| formula | system | method | remark | result |
|---|---|---|---|---|
| oxygen vacancy in amorphous indium–zinc oxide (In:Zn atomic ratio 1:2) | 156-atom sample no. 2, Fermi level at the conduction band minimum, against ½O2 | DFT-HSE06 | a learned potential made the glass; not checked against measurements; corrected for the glass's own relaxation | ΔEf(min) + ΔEm(long-range) for charge state +2 2.69 eV |
| oxygen vacancy in amorphous indium–gallium oxide (In:Ga atomic ratio 3:1) | mean over samples, Fermi level at the conduction band minimum, against ½O2 | HISS | a learned potential made the glass; not checked against measurements | ΔEf(min) + ΔEm(long-range) for charge state +2 3.82 eV |
| an O vacancy in amorphous In-Ga-Zn oxide (In:Ga:Zn = 4:2:3) | 168-atom sample no. 4, Fermi level at the conduction band minimum, against ½O2 | HSE06 (relaxed in HSE06) | a learned potential made the glass; not checked against measurements | ΔEf(min) + ΔEm(long-range) for charge state +2 3.26 eV |
| hydrogen interstitial in a-InGaZnO4 | 168-atom sample no. 7, Fermi level at the conduction band minimum, against ½H2 | HISS | a learned potential made the glass; the activation energy is too high, to judge by measurements | ΔEf(min) + ΔEm(long-range) for charge state +1 0.45 eV |
| O-site vacancy in amorphous quaternary In–Ga–Zn–O, In:Ga:Zn = 2:1:2 | 161-atom sample no. 5, Fermi level at the conduction band minimum, against ½O2 | HISS | a learned potential made the glass; not checked against measurements; corrected for the glass's own relaxation | ΔEf(min) + ΔEm(long-range) for charge state +2 4.38 eV |
| H interstitial in amorphous Ga-Zn-O (Ga:Zn = 1:5) | 150-atom sample no. 5, Fermi level at the conduction band minimum, against ½H2 | DD-PBE0 | a learned potential made the glass; the activation energy is too high, to judge by measurements | ΔEf(min) + ΔEm(long-range) for charge state +1 1.00 eV |
| interstitial hydrogen in amorphous indium gallium zinc oxide (In:Ga:Zn = 2:1:1) | 171-atom sample no. 5, Fermi level at the conduction band minimum, against ½H2 | DD-PBE0 | a learned potential made the glass; the activation energy is too high, to judge by measurements | ΔEf(min) + ΔEm(long-range) for charge state +1 0.59 eV |
| oxygen vacancy in amorphous indium–gallium oxide (In:Ga atomic ratio 1:2) | 180-atom sample no. 8, Fermi level at the conduction band minimum, against ½O2 | DFT-r2SCAN | a learned potential made the glass; not checked against measurements; corrected for the glass's own relaxation; a lower path may be missing | ΔEf(min) + ΔEm(long-range) for charge state +2 3.82 eV |
| interstitial hydrogen in amorphous indium gallium zinc oxide (In:Ga:Zn = 5:1:6) | 162-atom sample no. 7, Fermi level at the conduction band minimum, against ½H2 | HISS | a learned potential made the glass; the activation energy is too high, to judge by measurements | ΔEf(min) + ΔEm(long-range) for charge state +1 0.33 eV |
| interstitial hydrogen in amorphous indium gallium zinc oxide (In:Ga:Zn = 1:2:1) | 171-atom sample no. 2, Fermi level at the conduction band minimum, against ½H2 | HSE06 (relaxed in HSE06) | a learned potential made the glass; the activation energy is too high, to judge by measurements | ΔEf(min) + ΔEm(long-range) for charge state +1 0.31 eV |
| hydrogen interstitial in a-In2O3 | 180-atom sample no. 3, Fermi level at the conduction band minimum, against ½H2 | DD-PBE0 | a learned potential made the glass; the activation energy is too high, to judge by measurements | ΔEf(min) + ΔEm(long-range) for charge state +1 -0.06 eV |
| H interstitial in amorphous Ga-Zn-O (Ga:Zn = 1:1) | 162-atom sample no. 1, Fermi level at the conduction band minimum, against ½H2 | HISS | a learned potential made the glass; the activation energy is too high, to judge by measurements | ΔEf(min) + ΔEm(long-range) for charge state +1 1.36 eV |